A defect pair of a Zr-on-Ga substitution and a Fe-on-Ga substitution (Zr_Ga–Fe_Ga) in monoclinic Ga2O3 (lowest-energy structure taken separately for each charge) was studied in r²SCAN (remark: not checked against measurements), where its relaxation volume for q = +1, EF at the VBM equals 10.2 Å^3 and its Ω_rel for q = +1 with EF at the conduction-band minimum equals 17.4 Å^3.
A He interstitial defect (He_i) in NbAl3 (space group I4/mmm, No. 139) (most favorable position, He 5-fold coordinated by Al) was studied in r²SCAN (remark: rough, from a coarse k-mesh), where its defect relaxation volume equals 7.9 Å^3.
Within DD-r2SCAN, a Ca-on-Ga substitution (Ca_Ga) in ZB GaAs (lowest-energy structure taken separately for each charge) is found to have a relaxation volume for q = -1, EF at the VBM of 21.4 Å^3, an Ω_rel for q = -1 with EF at the conduction-band minimum of 3.1 Å^3, a linear strain dependence of the formation energy under in-plane biaxial tension on (001), defect charge -1, Fermi level pinned at the valence band edge of -115 meV/% and a linear coefficient of E_f(ε) for uniaxial stress in the [110] direction, ε > 0 in tension, charge state -1, εF at the VBM of -56 meV/%.
Within r²SCAN, a defect pair of an Al-site vacancy and a N interstitial defect (V_Al–N_i) in Ni2Al3 (space group P-3m1, No. 164) (Al(2d) vacancy) (remark: only metastable, as the same atoms are lower as a pair) is found to have a relaxation volume V_rel calculated with a supercell of 180 lattice sites of 2.5 Å^3, a nearest defect atom–Ni distance of 1.83 Å, a separation between the N defect and the vacancy center of 1.82 Å and a net atomic charge of the N defect atom from Bader analysis of -2.04 e.
Migration of the S interstitial in Ni (space group Fm-3m, No. 225) (FM, at the highest saddle point for 3D diffusion, S coordinated by 6 Ni) was studied in RPBE (remark: rough, from a coarse k-mesh), where its defect relaxation volume equals 20.2 Å^3.
Within r²SCAN, Al on Si's site next to S on O's site in alpha-quartz SiO2 (space group P3221) (in its lowest form at each charge) (remark: not checked against measurements) is found to have a relaxation volume for q = -1, EF at the VBM of 29.9 Å^3, an Ω_rel for q = -1 with EF at the conduction-band minimum of 14.9 Å^3, a linear strain dependence of the formation energy under in-plane biaxial tension on (001), defect charge -1, Fermi level pinned at the valence band edge of -135 meV/%, a lowest slope of formation energy vs. tensile strain among defect orientations, uniaxial stress along [100], charge -1, Fermi level at the valence band maximum of -89 meV/% and a maximum strain derivative of the defect formation energy over orientations, uniaxial tension along [100], charge state -1, Fermi level at the VBM of -24 meV/%.
Y on Al's site next to Y on Al's site in alpha-Al2O3 (space group R-3c) (in its lowest form at each charge) was studied in r²SCAN (remark: not checked against measurements), where its relaxation volume in charge state 0 equals 25.6 Å^3, its rate of change of formation energy with (001) in-plane biaxial tensile strain at charge 0 equals -870 meV/%, its dE_f/dε for uniaxial stress ∥ [100] (ε > 0 in tension, q = 0, min. over orientations) equals -321 meV/% and its dE_f/dε for uniaxial stress ∥ [100] (ε > 0 in tension, q = 0, max. over orientations) equals -300 meV/%.
Within r²SCAN, a defect pair of a W-on-Hf substitution and a N-on-O substitution (W_Hf–N_O) in HfZrO4 (space group Pc, No. 7) (ordered phase of the alloy, minimum-energy defect configuration at each q) (remark: not checked against measurements) is found to have a relaxation volume for q = -1, EF at the VBM of 0.4 Å^3 and an Ω_rel for q = -1 with EF at the conduction-band minimum of -1.7 Å^3.
Within DD-r2SCAN, an Au-on-Sn substitution (Au_Sn) in tetragonal rutile SnO2 (lowest-energy structure taken separately for each charge) (remark: the spin is unsure; not checked against measurements) is found to have a relaxation volume for q = -1, EF at the VBM of 5.2 Å^3 and an Ω_rel for q = -1 with EF at the conduction-band minimum of -3.4 Å^3.
Within DD-r2SCAN, a defect pair of a vanadium-on-Si substitution and a B-on-C substitution in 4H-SiC (space group P63mc, No. 186) (lowest-energy structure taken separately for each charge) (remark: not checked against measurements) is found to have a relaxation volume for q = -1, EF at the VBM of 8.5 Å^3, an Ω_rel for q = -1 with EF at the conduction-band minimum of 8.0 Å^3, a linear strain dependence of the formation energy under in-plane biaxial tension on (001), defect charge -1, Fermi level pinned at the valence band edge of -274 meV/%, a lowest slope of formation energy vs. tensile strain among defect orientations, uniaxial stress along [100], charge -1, Fermi level at the valence band maximum of -114 meV/% and a maximum strain derivative of the defect formation energy over orientations, uniaxial tension along [100], charge state -1, Fermi level at the VBM of -99 meV/%.
Within GGA-PBEsol, a defect pair of a Zr-site vacancy and an In-on-Zr substitution (V_Zr–In_Zr) in rock-salt ZrN (space group Fm-3m, No. 225) (at the global minimum of its migration energy profile) (remark: a rival form or path lies close; not checked against measurements) is found to have a defect relaxation volume of -1.2 Å^3.
A defect pair of a C-on-Si substitution and a C-on-N substitution (C_Si–C_N) in beta-Si3N4 (space group P63/m, No. 176) (lowest-energy structure taken separately for each charge) was studied in DD-r2SCAN (remark: not checked against measurements), where its relaxation volume for q = -3, EF at the VBM equals 4.9 Å^3, its Ω_rel for q = -3 with EF at the conduction-band minimum equals -1.9 Å^3, its linear strain dependence of the formation energy under in-plane biaxial tension on (001), defect charge -3, Fermi level pinned at the valence band edge equals -75 meV/%, its lowest slope of formation energy vs. tensile strain among defect orientations, uniaxial stress along [100], charge -3, Fermi level at the valence band maximum equals -106 meV/% and its maximum strain derivative of the defect formation energy over orientations, uniaxial tension along [100], charge state -3, Fermi level at the VBM equals 74 meV/%.
Within HSE, a defect pair of a H interstitial defect and In on a lattice site (H_i–In_Ge) in diamond-cubic Ge (space group Fd-3m, No. 227) (lowest-energy structure taken separately for each charge) is found to have a relaxation volume in charge state 0 of 20.7 Å^3, a minimum dE_f/dε over defect orientations for biaxial tensile strain in the (001) plane, charge state 0 of -126 meV/%, a largest (most positive or least negative) strain derivative of the formation energy among defect orientations, (001) biaxial tension, q = 0 of -114 meV/%, a dE_f/dε for uniaxial stress ∥ [110] (ε > 0 in tension, q = 0, min. over orientations) of -68 meV/% and a dE_f/dε for uniaxial stress ∥ [110] (ε > 0 in tension, q = 0, max. over orientations) of -55 meV/%.
C on O's site next to Ti on Zr's site in monoclinic ZrO2 (space group P21/c) (in its lowest form at each charge) was studied in DD-r2SCAN (remark: not checked against measurements), where its relaxation volume for q = +4, EF at the VBM equals 4.9 Å^3, its Ω_rel for q = +4 with EF at the conduction-band minimum equals 6.2 Å^3, its linear strain dependence of the formation energy under in-plane biaxial tension on (001), defect charge +4, Fermi level pinned at the valence band edge equals -77 meV/% and its linear coefficient of E_f(ε) for uniaxial stress in the [100] direction, ε > 0 in tension, charge state +4, εF at the VBM equals 94 meV/%.
Within r²SCAN, a Pd interstitial defect (Pd_i) in A-La2O3 (at the global minimum of its migration energy profile) (remark: a rival form or path lies close; not checked against measurements) is found to have a relaxation volume for q = +2, EF at the VBM of 21.7 Å^3 and an Ω_rel for q = +2 with EF at the conduction-band minimum of 22.3 Å^3.
A defect pair of a Si-on-Hf substitution and a Sc-on-Hf substitution (Si_Hf–Sc_Hf) in monoclinic HfO2 (lowest-energy structure taken separately for each charge) was studied in r²SCAN (remark: not checked against measurements), where its relaxation volume for q = -1, EF at the VBM equals 2.1 Å^3, its Ω_rel for q = -1 with EF at the conduction-band minimum equals 1.2 Å^3, its linear strain dependence of the formation energy under in-plane biaxial tension on (001), defect charge -1, Fermi level pinned at the valence band edge equals 53 meV/% and its linear coefficient of E_f(ε) for uniaxial stress in the [100] direction, ε > 0 in tension, charge state -1, εF at the VBM equals -95 meV/%.
Within DD-r2SCAN, a defect pair of a Zr-on-Al substitution and a Zn-on-Al substitution (Zr_Al–Zn_Al) in wurtzite AlN (lowest-energy structure taken separately for each charge) (remark: not checked against measurements) is found to have a relaxation volume for q = +1, EF at the VBM of 12.4 Å^3, an Ω_rel for q = +1 with EF at the conduction-band minimum of 19.5 Å^3, a linear strain dependence of the formation energy under in-plane biaxial tension on (001), defect charge +1, Fermi level pinned at the valence band edge of -263 meV/%, a lowest slope of formation energy vs. tensile strain among defect orientations, uniaxial stress along [100], charge +1, Fermi level at the valence band maximum of -94 meV/% and a maximum strain derivative of the defect formation energy over orientations, uniaxial tension along [100], charge state +1, Fermi level at the VBM of -93 meV/%.
Ga on Mg's site next to Sc on Mg's site in MgO (space group Fm-3m) (in its lowest form at each charge) was studied in DD-r2SCAN (remark: the pair may not be bound; not checked against measurements), where its relaxation volume for q = +2, EF at the VBM equals 5.4 Å^3, its Ω_rel for q = +2 with EF at the conduction-band minimum equals 26.1 Å^3, its lower bound over defect orientations of the formation energy change per unit tensile biaxial strain in the (001) plane, charge +2, Fermi level at VBM equals -90 meV/%, its biaxial strain coefficient of the defect formation energy ((001) plane, tensile positive), highest value over all orientations, charge state +2, Fermi energy at the valence-band edge equals -83 meV/%, its lowest slope of formation energy vs. tensile strain among defect orientations, uniaxial stress along [110], charge +2, Fermi level at the valence band maximum equals -44 meV/% and its maximum strain derivative of the defect formation energy over orientations, uniaxial tension along [110], charge state +2, Fermi level at the VBM equals -39 meV/%.
An As interstitial defect (As_i) in HfSiO4 (space group I41/amd, No. 141) (at the global minimum of its migration energy profile) was studied in GGA-PBEsol (remark: a rival form or path lies close; not checked against measurements), where its relaxation volume for q = +3, EF at the VBM equals 17.1 Å^3 and its Ω_rel for q = +3 with EF at the conduction-band minimum equals 28.1 Å^3.
Within r²SCAN, He trapped at a vacancy of Sc in ScAl (space group Pm-3m) (He next to 8 Al and 6 Sc) (remark: rough, from a coarse k-mesh) is found to have a defect relaxation volume of -5.0 Å^3.
An Ag-on-In substitution (Ag_In) in zinc-blende InP (space group F-43m, No. 216) (lowest-energy structure taken separately for each charge) was studied in r²SCAN, where its relaxation volume for q = -1, EF at the VBM equals -6.1 Å^3, its Ω_rel for q = -1 with EF at the conduction-band minimum equals -19.8 Å^3, its linear strain dependence of the formation energy under in-plane biaxial tension on (001), defect charge -1, Fermi level pinned at the valence band edge equals 24 meV/%, its lowest slope of formation energy vs. tensile strain among defect orientations, uniaxial stress along [110], charge -1, Fermi level at the valence band maximum equals 12 meV/% and its maximum strain derivative of the defect formation energy over orientations, uniaxial tension along [110], charge state -1, Fermi level at the VBM equals 12 meV/%.
Within HSE, a defect pair of an O-on-N substitution and a Mn-on-Ga substitution (O_N–Mn_Ga) in wurtzite GaN (space group P63mc, No. 186) (lowest-energy structure taken separately for each charge) (remark: not checked against measurements) is found to have a relaxation volume in charge state 0 of 4.0 Å^3, a rate of change of formation energy with (001) in-plane biaxial tensile strain at charge 0 of -84 meV/%, a dE_f/dε for uniaxial stress ∥ [100] (ε > 0 in tension, q = 0, min. over orientations) of -31 meV/% and a dE_f/dε for uniaxial stress ∥ [100] (ε > 0 in tension, q = 0, max. over orientations) of -25 meV/%.
A defect pair of an Al-site vacancy and a N interstitial defect (V_Al–N_i) in Al2Y (space group Fd-3m, No. 227) was studied in r²SCAN, where its relaxation volume V_rel calculated with a supercell of 192 lattice sites equals 6.5 Å^3, its nearest defect atom–Al distance equals 1.86 Å, its separation between the N defect and the vacancy center equals 3.03 Å and its net atomic charge of the N defect atom from Bader analysis equals -2.28 e.
Interstitial Zr in Si2N2O (space group Cmc21) (in the lowest form on its migration path) was studied in HSE (remark: not checked against measurements), where its relaxation volume for q = +2, EF at the VBM equals 0.6 Å^3 and its Ω_rel for q = +2 with EF at the conduction-band minimum equals 19.2 Å^3.